Computed values

Within transition-state theory on r²SCAN+rVV10, bis(tert-butylimido)bis(dimethylamido)molybdenum adsorbed on a full inhibitor layer of ethanol (bound by EtOH → C2H5O* + ½ H2; 6.7 per nm²), less one molecule per cell, on bare W(110) (1.48 nm² cell, gas at 10 Pa) (remark: not checked against measurements; the reference layer relaxed to a lower form; with estimated vibrations) is found to have a log10 of the equilibrium fractional coverage by the intact molecule, ignoring reactions (250 °C) of -8.4. HfCl4 adsorbed on a full inhibitor layer of ethanol (bound by EtOH → C2H5O* + ½ H2; 4.7 per nm²) on clean copper (111) surface (1.48 nm² surface unit cell, gas-phase pressure of 10 Pa) was studied in transition-state theory on r²SCAN+rVV10 (remark: not checked against measurements; with estimated vibrations), where its log10 of the equilibrium fractional coverage by the intact molecule, ignoring reactions (250 °C) equals -9.9.